First-principles data

Q: What does r²SCAN give for Hf3VRu2 (P4/mmm)?
A: The formation energy is -0.61 eV/atom.

Q: What does r²SCAN give for Al1 Ni3 Pt4 (I4/mmm, No. 139)?
A: The 450 nm reflectance is 61 %, the 550 nm reflectance is 60 %, the 633 nm reflectance is 65 % and the 650 nm reflectance is 66 %.

Q: What does r²SCAN give for Ca2 Pt1 Sn3 (Fmmm, No. 69)?
A: The 5d orbital population per Pt atom (occupied states) is 9.3, the occupied Pt 5d band center relative to the Fermi level is -3.06 eV, the 5s orbital population per Sn atom (occupied states) is 1.5, the occupied Sn 5s band center relative to the Fermi level is -7.78 eV, the 5p orbital population per Sn atom (occupied states) is 3.2 and the occupied Sn 5p band center relative to the Fermi level is -2.75 eV.

Q: What does r²SCAN shifted to the HSE06 gap give for DyHo2YN4 (P2/m)?
A: The refractive index in the long-wavelength limit is 3.02, the ion-clamped dielectric constant is 9.15, the n at 589 nm is 2.95, the long-wavelength refractive-index anisotropy is 0.002, the optical birefringence at 589 nm is 0.003 and the direct absorption onset at α = 1 μm⁻¹ is 1.28 eV.